First-principles data

Compound; Symmetry; Case; Method; Result
Be1 Cd2 S4 Zn1; R3m; -1.2% uniaxial strain along [11-20]; DFT (r2SCAN); "lowest zone-center optical phonon frequency (negative if imaginary) 31.47 cm-1; direction-averaged optical dielectric constant 5.398; zero-frequency electronic refractive index (directional average) 2.323"
Au1 Ge1 Zr4; I422; -; hybrid DFT (HSE06); heat of formation -0.55 eV/atom